Computed values

DFT-HSE06 gives Rb2LiBO3 (C2) a calculated energy gap of 5.24 eV.
DFT-HSE06 predicts that VCrCs$_{2}$Br$_{6}$ (C2/m) has a calculated energy gap of 2.84 eV.
DFT-HSE06 predicts that Li$_{2}$CN$_{2}$ (I4/mmm) has a calculated energy gap of 4.89 eV.
DFT-HSE06 predicts that BaCs$_{3}$Ge$_{2}$Cl$_{9}$ (P$\bar{3}$m1) has a calculated energy gap of 3.32 eV.
r2SCAN+U predicts that MnAg$_{3}$Cl$_{2}$F$_{6}$ (C2/m) has a calculated energy gap of 0.00 eV.
DFT-r2SCAN gives KBiP4O12 (P21) a calculated energy gap of 5.68 eV.
DFT-HSE06 predicts that HfEuAs$_{2}$ (R$\bar{3}$m) has a calculated energy gap of 0.00 eV.
DFT-HSE06 predicts that Co2NiGaN (P4/mmm) has a calculated energy gap of 0.00 eV.